DFT results

We ran PET-OMat-S (machine-learned potential) on rhombohedral TaMo6 (R-3m, #166) and found that its bulk modulus B0 is 242 GPa. When cubic Mg2LaAg (F-43m, #216) is calculated with DFT (r2SCAN), the bulk modulus B0 is 48 GPa. When Ag2CuAl4 (P4/mmm) is calculated with PET-MAD-S 1.6 (machine-learned potential), the bulk modulus B0 is 99 GPa. When orthorhombic Mg3Rh2Cu (Cmmm, #65) is calculated with HSEsol, the bulk modulus B0 is 114 GPa. We ran DFT (PBEsol) on CrB-type strontium monosilicide and found that its bulk modulus B0 is 47 GPa. We ran DFT (PBEsol) on tetragonal CaRhSn5 (P4/mmm, #123) and found that its bulk modulus B0 is 68 GPa. We ran DFT (PBEsol) on trigonal Zr4V2CN5 (P3m1, #156) and found that its bulk modulus B0 is 266 GPa. When hexagonal HfNiC (P-62m, #189) is calculated with SevenNet-l3i5 (machine-learned potential), the bulk modulus B0 is 269 GPa. We ran PET-OMAD-S (machine-learned potential) on hexagonal Cu6AuAl (P-6m2, #187) and found that its bulk modulus B0 is 147 GPa. We ran DFT (r2SCAN) on orthorhombic Ti2NbAl5 (Pmmm, #47) and found that its bulk modulus B0 is 126 GPa. We ran MACE-MPA-0 (machine-learned potential) on tetragonal Ca2AuAg (P4/mmm, #123) and found that its bulk modulus B0 is 38 GPa. We ran SevenNet-l3i5 (machine-learned potential) on SrRh2P2 (P3221) and found that its bulk modulus B0 is 128 GPa. We ran hybrid DFT (HSE06) on tetragonal MgGa2SnN4 (I-42m, #121) and found that its bulk modulus B0 is 166 GPa. When orthorhombic Zr2AgIn (Cmmm, #65) is calculated with DFT (PBEsol), the bulk modulus B0 is 111 GPa. When Ti3Ta6Mo2W (Immm) is calculated with PET-OMAD-S (machine-learned potential), the bulk modulus B0 is 166 GPa. When monoclinic In5P3AsSb (Cm, #8) is calculated with PET-MAD-S 1.6 (machine-learned potential), the bulk modulus B0 is 58 GPa. We ran DFT (PBEsol) on rhombohedral ScYS3 (R3c, #161) and found that its bulk modulus B0 is 79 GPa. When SrAuAg (P-6m2) is calculated with optB88-vdW, the bulk modulus B0 is 49 GPa. When rhombohedral In6BP4As3 (R3m, #160) is calculated with PET-OMat-S (machine-learned potential), the bulk modulus B0 is 58 GPa. When trigonal KNaCu2Te2 (P-3m1, #164) is calculated with DFT (PBEsol), the bulk modulus B0 is 34 GPa. We ran PET-MAD-S 1.6+D3(BJ) (machine-learned potential) on monoclinic ordered HfS1.5Se0.5 (C2/m, #12) and found that its bulk modulus B0 is 34 GPa. When HfZr3Ga4 (Cm) is calculated with PET-OMAD-S (machine-learned potential), the bulk modulus B0 is 110 GPa. We ran DFT (PBEsol) on tetragonal AuGaTe2 (I-42d, #122) and found that its bulk modulus B0 is 55 GPa. When orthorhombic Zr2RhP (Amm2, #38) is calculated with DFT (PBEsol), the bulk modulus B0 is 168 GPa. We ran DFT (PBEsol) on trigonal TiTa2W3N6 (P3m1, #156) and found that its bulk modulus B0 is 366 GPa. We ran DFT (PBEsol) on SrLaPd4As4 (Cmmm) and found that its bulk modulus B0 is 106 GPa. We ran DFT (PBEsol) on rhombohedral ScAsO3 (R3m, #160) and found that its bulk modulus B0 is 90 GPa. We ran MACE-MPA-0 (machine-learned potential) on tetragonal TaNb2Pd3 (P4/mmm, #123) and found that its bulk modulus B0 is 198 GPa. When monoclinic MnWPt10 (C2/m, #12) is calculated with MACE-MPA-0 (machine-learned potential) (remark: not the ground state), the bulk modulus B0 is 253 GPa. We ran DFT (PBEsol) on Pb4CoCuAg2N2 (I4/mmm) and found that its bulk modulus B0 is 80 GPa. We ran DFT (PBEsol) on SrAu2AgGe (Imm2) and found that its bulk modulus B0 is 81 GPa. When monoclinic CdHgC4N4Se2S2 (C2, #5) is calculated with DFT (PBEsol), the bulk modulus B0 is 5 GPa.